Compound; Space group; Case; Theory; Remark; Result
glassy InGaZnO4; -; "O atom (of a hydroxyl; neighbours Ga at 2.09 Å (which has 5 O), In at 2.11 Å (5 O), Zn at 2.23 Å (5 O); H at 0.991 Å; 0.99 Å from the defect) at interstitial H (charge +1; as a hydroxyl; nearest metals In at 2.5 Å, Ga at 2.6 Å, Ga at 2.7 Å, Zn at 2.7 Å and In at 3.0 Å)"; DFT (r2SCAN); "not checked against measurements; a learned potential made the glass; without the cell's charged background, about 0.2 eV higher per unit of positive charge; with the core hole its sign may differ"; "initial-state chemical shift of the O 1s binding energy from its mean in the defect-free film 0.90 eV; O 1s binding energy shift in the initial-state approximation, relative to the same atom without the defect 1.56 eV"
Zn-Zr codoped zincblende GaN with 12.5% and 12.5% of the cations replaced, respectively; -; no applied stress, one SQS realization with cell contents Ga36Zn6Zr6N48; r2SCAN+rVV10; -; "effective coordination number of nitrogen 3.9; average first-shell bond length of N 1.972 Å"
the gas-phase protolysis IrF6 + HN(CH3)2 → Ir(N(CH3)2)F5 + HF; -; -; PBE0-D3(BJ)//ωB97X-D3(BJ); "the same calculation in ωB97M-V missed its lab check on activation energies; strong spin-orbit coupling is left out"; ΔH_act at 298 K (quartet PES, separated reactants as zero) 27.0 kJ mol⁻¹
Zr5ZnSb3; P63/mcm, No. 193; r2SCAN-optimized geometry; DFT (PBEsol); -; "product of bulk resistivity and electron mean free path for current along a, with constant mean free path 28.8 ×10⁻¹⁶ Ω m²; c-axis ρ₀λ figure of merit in the constant-mean-free-path approximation 22.4 ×10⁻¹⁶ Ω m²; ρ×λ figure of merit (constant mean free path, from the isotropic average of the conductivity tensor) 26.3 ×10⁻¹⁶ Ω m²"
the reaction MoCl* → Mo* + Cl* on Si-terminated tetragonal MoSi2(112) precovered with 7.3 Si per nm²; -; 1.24 nm² cell; rev-vdW-DF2; "the saddle has no imaginary mode on a rigid slab; the surface itself rearranges; the layer rearranges into a higher form than its reference, and a lower one may exist; the search may have missed a lower arrangement of the layer"; "Mo-Cl bond length in the transition state (breaking bond) 2.56 Å; transition-state net Bader charge of the adsorbate -0.25 e; ZPE(TS) − ZPE(reactant state) -0.01 eV"
O3 adsorbed on Si0.5Ge0.5(100)-(2×1), with one H on each dimer atom; -; coverage 0.82 per nm², reacted: split into O (on Si) and O2 (on Ge and Si), 1 O-O bond opened; r2SCAN+rVV10; "not checked against measurements; one random arrangement of the alloy; other products may be lower"; adsorption energy of the reacted state relative to the gas-phase molecule (negative if exothermic) -7.62 eV
bare Ru(0001); -; "reaction [C4H8O3P]H* + RuO4 → [C4H8O3P]ORuO2(OH)* at a full inhibitor layer of butylphosphonic acid (bound by BuPO3H2 → PC4H10O3* + ½ H2; 5.7 per nm²), 1.57 nm² cell"; r2SCAN+rVV10; "not checked against measurements; the adsorbed precursor is ionized, so this holds only at about one per cell; the reference layer relaxed to a lower form"; reaction barrier from the adsorbed state 1.38 eV
m-ZrO2; -; O-site As (As_O), q = 0, S = 1/2, 3-fold coordinated O site with a mean Zr–O distance of 2.09 Å, approximate C1 symmetry; DD-PBE0 on HSE06 geometries; this charge is never the stable one; "summed spin population Σρ(As) 0.56 electrons; summed spin population Σρ(O) 0.32 electrons; summed spin population Σρ(Zr) 0.13 electrons"
clean NiSi(010) slab (Miller indices referred to the Pnma cell with b shortest); -; "O atom (in C2H3O; bonded to C, and to Si of the surface) of reacted acetic acid (split into C2H3O (on Ni and Si) and OH (on Si)), adsorbate coverage of 0.89 per nm²"; r2SCAN on r2SCAN+rVV10 geometries; "the thin slab distorts; the surface is metastable, as it has a lower form; other products may be lower"; "O Bader charge (ground state) -1.38 e; Q_Bader of O (final state, incl. core-hole charge) -0.85 e; extra electrons in the adsorbate's Bader volumes with the core hole relative to the ground state (overestimate of charge transfer) 0.68"
monoclinic Sr:ZrO2 (space group P21/c) with 6.25% Sr on the cation sublattice, 3.12% compensating vacancies on the O sublattice and sequential dopant filling of adjacent cation layers perpendicular to the polar phase's c axis; -; no applied stress or strain, modeled with a Zr30Sr2O62 cell; hybrid DFT (HSE06); not checked against measurements; calculated VBM–CBM gap (counting any defect levels) 5.31 eV
amorphous SiO2 with 4.1 OH per 100 Å² of surface; -; "reaction [CHO2]* + MoCl5 → Cl* + [CHO2]MoCl4 at a full inhibitor layer of HCOOH (bound by HCOOH + OH* → CHO2* + H2O; 4.1 per nm²), 1.45 nm² periodic slab model"; r2SCAN+rVV10; "not checked against measurements; one patch of a glass that a learned potential made; the slab has a lower form"; "reaction energy from the separated reactants to the adsorbed products -0.51 eV; ΔEr for non-interacting reactants going to non-interacting products 0.06 eV"
gas-phase dissociative electron attachment e⁻ + HfF(NMe2)2 → Hf(NMe2)2 + F⁻; -; -; PBE0-D3(BJ)//ωB97X-D3(BJ); not checked against measurements; thermochemical threshold at 0 K 3.52 eV
dissociative electron capture by gaseous NiOCl to give NiO + Cl⁻; -; -; CCSD(T)//ωB97X-D3(BJ); "not checked against measurements; some of this molecule's thresholds have a large triples correction"; thermochemical threshold at 0 K 0.02 eV
clean Mo(110); -; "reaction MoO2(acac)2 → C10H13MoO6* + H* (by C-H scission; MoO2(acac)2 = bis(acetylacetonato)dioxomolybdenum) at a full inhibitor layer of bis(dimethylamino)dimethylsilane (bound by SiMe2(NMe2)2 → SiC6H17N2* + ½ H2; 2.0 per nm²), less one molecule per cell,, 1.54 nm² periodic slab, gas held at 10 Pa"; transition-state theory on r2SCAN+rVV10; "not checked against measurements; assumes that the H is carried off; with estimated vibrations"; "log10 of the site-normalized net reaction rate in s⁻¹ at 150 °C, with competing channels neglected 4.1; log10 of the site-normalized net reaction rate in s⁻¹ at 250 °C, with competing channels neglected 4.1; log10 of the site-normalized net reaction rate in s⁻¹ at 350 °C, with competing channels neglected 4.1"
clean Ta(110); -; ordered monolayer of the carboxylic acid C13H26O2 (R-COOH → RCOO* + ½ H2, R = dodecyl); BEEF-vdW on rev-vdW-DF2 geometries; "not checked against measurements; a small difference, which magnifies errors; at one density or more, a carboxylate has bent over, and binds through its carbon too"; "grafting energy per additional molecule between grafting densities of 3.72 and 4.35 nm⁻² (negative = favourable) -3.6 eV; grafting energy per additional molecule between grafting densities of 4.35 and 5.21 nm⁻² (negative = favourable) 1.2 eV"
amorphous oxide with a metal composition of In:Ga:Zn = 4:2:3; -; "In atom (bonded to 4 O; 3.37 Å from the defect) at an O vacancy (charge 0; the missing O was bonded to 2 In and 2 Zn; nearest metals In at 1.7 Å, In at 2.2 Å, Zn at 2.2 Å, Zn at 2.6 Å and In at 3.4 Å)"; DFT (r2SCAN); "not checked against measurements; a learned potential made the glass; with the core hole its sign may differ"; "initial-state chemical shift of the In 1s binding energy from its mean in the defect-free film -0.25 eV; In 1s binding energy shift in the initial-state approximation, relative to the same atom without the defect 0.03 eV"
(110) ZnF2 surface; -; top Zn atom (originally bonded to 5 F) carrying 1 CH3 (the surface has 1 F fewer), in-plane supercell area: 1.65 nm2; r2SCAN+rVV10; -; "q_Bader(Zn) 1.12 e; total Bader charge of the ligands -0.31 e; displacement of the Zn atom away from the surface 1.38 Å; d_min(Zn–surface) 2.05 Å; remaining surface coordination of the Zn atom, ligands excluded 3"
tetragonal TaNi3; -; -; PBEsol + Boltzmann transport; the same calculation in r2SCAN missed its lab check; "electrical resistivity due to phonon scattering at 673 K, current along a 20.2 uOhm cm; ρph along the c axis at 673 K 29.7 uOhm cm; phonon-limited electrical resistivity at 673 K, averaged over directions 22.6 uOhm cm"
perovskite PrScO3; -; stress-free, space group Pnma, pseudocubic axes a ≤ b ≤ c; DFT (LDA); not checked against measurements; "⟨B–X–B⟩ angle (B = octahedral cation, X = bridging anion) 146.9 degrees; maximum deviation of the cell angles from 90° 2.0 degrees"
TiN; Fm-3m, No. 225; under uniaxial tension along [211], all other stress components relaxed; DFT (r2SCAN); -; "true stress at 1% elongation 4.76 GPa; true stress at 2.5% elongation 11.5 GPa; true stress at 5% elongation 21.4 GPa; true stress at 7.5% elongation 29.7 GPa; true stress at 10% elongation 36.1 GPa; true stress at 12.5% elongation 40.0 GPa"
C14 Laves phase LuRe2; -; r2SCAN-optimized geometry; r2SCAN+SOC + Boltzmann transport with a constant mean free path; "the same calculation in r2SCAN missed its lab check; the mean Hall coefficient's sign depends on the scattering that is assumed"; "normal Hall coefficient at 295 K (low field along a, negative for n-type conduction) 0.053 ×10⁻¹⁰ m³/C; low-field ordinary Hall coefficient RH at 295 K for B ∥ c 1.51 ×10⁻¹⁰ m³/C; directionally averaged low-field Hall coefficient R0 at T = 295 K 0.540 ×10⁻¹⁰ m³/C"
the reaction CH3C(CH3)OH* → CH3C(CH2)OH* + H* on Ni(111); -; -; harmonic transition-state theory on rev-vdW-DF2; this method missed its lab check on barriers; "log10 of the forward rate coefficient in s⁻¹ at 200 °C 8.3; log10 of the forward rate coefficient in s⁻¹ at 300 °C 9.1; log10 of the forward rate coefficient in s⁻¹ at 400 °C 9.8; log₁₀(k_−1/s⁻¹), reverse step, per site with θ = 1 for each reacting adsorbate, T = 300 °C 4.4"
(Y, Ta):Hf0.5Zr0.5O2, antipolar orthorhombic Pbca, Y/(all cations) = 3.12%, Ta/(all cations) = 3.12%; -; no applied stress, one SQS realization with cell contents Hf15Zr15YTaO64; HSE06 on r2SCAN+rVV10 geometries; not checked against measurements; calculated VBM–CBM gap (counting any defect levels) 5.37 eV
tetragonal (P42/nmc) Hf0.5Zr0.5O2 with Ce on 12.5% of the cation sites; -; clamped to the polar phase's (111) plane at 0% biaxial strain, in its own lowest orientation, one quasi-random Hf14Zr14Ce4O64 cell; r2SCAN+rVV10; the tetragonal cell is distorted, and is tetragonal only on average; "effective coordination number of cerium 7.6; average first-shell bond length of Ce 2.303 Å; effective coordination number of hafnium 6.4; average first-shell bond length of Hf 2.124 Å; effective coordination number of zirconium 6.8; average first-shell bond length of Zr 2.163 Å"
Nb7P4; C2/m, No. 12; -; r2SCAN+rVV10//rev-vdW-DF2; not checked against measurements; enthalpy of formation at 298 K from solid Nb and black phosphorus (harmonic approximation) -0.991 eV per atom
AlN; P63mc, No. 186; wurtzite-type, uniaxial tensile stress ∥ [2-1-10] added to a fixed isotropic tension of 2 GPa, cell otherwise relaxed, stress and strain taken from the prestressed state; DFT (r2SCAN); -; "true stress at 1% elongation 3.39 GPa; true stress at 2.5% elongation 8.17 GPa; true stress at 5% elongation 15.4 GPa; true stress at 7.5% elongation 21.7 GPa; true stress at 10% elongation 27.2 GPa; true stress at 12.5% elongation 31.8 GPa"
isolated Co⁰–Sr⁰ atom pair; -; lowest-energy spin-unrestricted solution found; scalar-relativistic r2SCAN; -; "excess of α over β electrons at an interatomic distance of 1.3 Å 1; excess of α over β electrons at an interatomic distance of 1.4 Å 1; excess of α over β electrons at an interatomic distance of 1.5 Å 1; excess of α over β electrons at an interatomic distance of 1.6 Å 1; excess of α over β electrons at an interatomic distance of 1.8 Å 1"
gaseous GeH(OMe)3; -; name: trimethoxygermane; ωB97M-V//ωB97X-D3(BJ); -; "O 2p contribution to the hole orbital after ionisation without geometry relaxation 76 %; H 1s contribution to the hole orbital after ionisation without geometry relaxation 15 %; C 2p contribution to the hole orbital after ionisation without geometry relaxation 7 %; √⟨r²⟩ of the orbital emptied upon vertical ionization 2.0 Å"
K (single atom) / free-standing 1L h-BN with one V_B; -; -; RPBE on r2SCAN+rVV10 geometries; the same calculation in r2SCAN+rVV10 missed its lab check; "E_ads at the most favorable site, referenced to the isolated atom, positive for binding 3.76 eV; penetration transition-state energy vs. free atom 1.68 eV; ΔE at the most stable site, relative to an adatom on the defect-free sheet -3.84 eV; energy of the penetration transition state referenced to the adatom on the pristine sheet 1.60 eV"
amorphous oxide with a metal composition of In:Ga:Zn = 1:1:2; -; "In atom (bonded to 5 O; to 6 O without the defect; 3.36 Å from the defect) at interstitial H (charge -1; as H on metal; nearest metals Zn at 1.7 Å, Zn at 1.7 Å, Ga at 2.5 Å, Zn at 3.0 Å and Ga at 3.2 Å)"; DFT (r2SCAN); "such values missed their lab check, which had only other elements; a learned potential made the glass; usually not the lowest form at this charge"; "C_Q(¹¹⁵In) 170 MHz; asymmetry ηQ of the quadrupole coupling tensor 0.60"
LaPt; Cmcm, No. 63; -; r2SCAN+SOC + Boltzmann transport; the same calculation in r2SCAN missed its lab check; "electrical resistivity due to phonon scattering at 673 K, current along a 49.4 uOhm cm; electron-phonon resistivity at 673 K along [010] 75.6 uOhm cm; ρph along the c axis at 673 K 36.7 uOhm cm; phonon-limited electrical resistivity at 673 K, averaged over directions 49.4 uOhm cm"
amorphous Zr4Al3; -; melt-quenched; DFT (PBEsol); a learned potential made the glass; "d_min(Al–Al) 2.48 Å; closest Al···Zr contact 2.66 Å; d_min(Zr–Zr) 2.59 Å"